Simulation summary

Al5NAs4 in Cm, neutral Al vacancy (site 1 of 5), 30-atom cell by GGA-PBEsol -> computed energy separation between the highest filled and lowest empty states 0.000 eV